rSCAN run on BaNiS2 in P4/nmm, (100) surface, 6.5 Å film finished: work function Φ = 4.0 eV
HSE06@PBE run on 2H-WTe2 in P6_3/mmc, two-dimensional (2D) nanosheet, 4 layers finished: ionization energy = 4.7 eV